First-principles data

clean TiN(100), surface Ti atom (bonded to 5 N, and to Cl of the adsorbate; 0.1 Å below the adsorbate-free surface's top heavy atom; one of 3 alike) beside intact adsorbed AlCl3, coverage 0.86 per nm²; r2SCAN ΔSCF on r2SCAN+rVV10 geometries (remark: its lab check passed, but had no case like this; its calibration, in a metal, may not carry over); Ti 2p3/2 core-electron binding energy (CEBE) from E<sub>F</sub> on a scale anchored to one measured line: 454.79 eV
bare C54-TiSi2(001), surface Ti atom (bonded to 8 Si, and to N of the adsorbate; 0.2 Å above the adsorbate-free surface's top heavy atom; one of 2 alike) beside intact adsorbed HfCp(NMe2)3, coverage 0.64 per nm²; r2SCAN ΔSCF on r2SCAN+rVV10 geometries (remark: its lab check passed, but had no case like this; the thin slab distorts; the surface is metastable, as it has a lower form; partly dissociated, with a bond stretched by over 18%; its calibration, in a metal, may not carry over); Ti 2p3/2 core-electron binding energy (CEBE) from E<sub>F</sub> on a scale anchored to one measured line: 454.10 eV